DFT results

LDA run on polar o-phase HfO2 with Si on 6.25% of cation sites, the dopants occupying neighbouring cation planes one after another, perpendicular to the Pca2_1 c axis, stress-free Hf30Si2O64 cell, monodomain, 1 = long axis, 3 = polarization direction with fluorite as the nonpolar reference (remark: not checked against measurements) finished: piezoelectric constant e33 = -1.36 C/m², piezoelectric constant e31 = -1.59 C/m², piezoelectric constant e32 = -1.26 C/m², piezoelectric constant e15 = -0.23 C/m², piezoelectric constant e24 = 0.67 C/m²
r2SCAN run on monoclinic ZrO2 (P21/c), Ir on Zr's site, in its lowest form at each charge (remark: not checked against measurements) finished: relaxation volume (charge -1, Fermi level at the valence band top) = 1.7 Å³, relaxation volume (charge -1, Fermi level at the conduction band bottom) = 1.5 Å³, slope of the formation energy with tensile biaxial strain in the (001) plane (charge -1, Fermi level at the valence band top) = 31 meV/%, slope of the formation energy with tensile strain under uniaxial stress along [100] (charge -1, Fermi level at the valence band top) = -54 meV/%
HSE06 on r²SCAN geometries run on non-crystalline In–Ga–Zn oxide with [In]:[Ga]:[Zn] = 2:1:3, In atom (with a share of the trapped electrons; neighbours O at 2.09, 2.16, 2.29 and 2.58 Å; nearest metal In at 2.76 Å; 2.74 Å from the defect) at an O vacancy holding one H (charge -1; as H on metal; the missing O was bonded to 1 In and 2 Zn; nearest metals Zn at 1.9 Å, Zn at 2.2 Å, In at 2.4 Å, In at 2.8 Å and Zn at 3.1 Å) (remark: such values missed their lab check, which had only other elements; a learned potential made the glass; it may ionize in a larger cell; metals trap two of the electrons, and in HSE06 such forms are almost never as stable as charge +1) finished: quadrupole coupling C_Q of ¹¹⁵In = 345 MHz, field-gradient asymmetry η = 0.80
PBEsol run on Nb (Im-3m), in shear on (112) along [-1-11], other stresses relaxed finished: true shear stress (at 1.4% shear strain) = 0.46 GPa, true shear stress (at 2.4% shear strain) = 0.64 GPa, true shear stress (at 3% shear strain) = 0.69 GPa, true shear stress (at 3.5% shear strain) = 0.74 GPa, true shear stress (at 7% shear strain) = 2.18 GPa, true shear stress (at 10.5% shear strain) = 3.99 GPa
ωB97M-V//ωB97X-D3(BJ) run on gaseous CuS, name: copper monosulfide finished: S 3p share of the extra electron's orbital in the relaxed anion = 90 %, Cu 3d share of the extra electron's orbital in the relaxed anion = 6 %, share of the extra electron's orbital in the relaxed anion that lies outside the free atoms' occupied shells = 4 %, root-mean-square radius of the extra electron's orbital in the relaxed anion = 1.6 Å
r2SCAN run on cubic IrAl (Pm-3m), off-center N on the Ir site finished: relaxation volume (216-site supercell) = -2.3 Å³, distance from the defect atom to the nearest Al atom = 1.94 Å, displacement of the N defect atom from the center of its site = 1.22 Å, Bader charge of the N defect atom = -2.21 e
HSE06 run on rutile SnO2 (P42/mnm), Ca on Sn's site finished: lowest stable charge = -2 e
HSE06 ΔSCF on r²SCAN+rVV10 geometries run on Al2O3(0001) (α phase, hydroxylated, terminal OH: 5.1 nm⁻², bridging OH: 5.1 nm⁻²) finished: core-level O 1s binding energy (interior line, about 6 Å deep, from the vacuum level, calibrated to one measured line) = 536.49 eV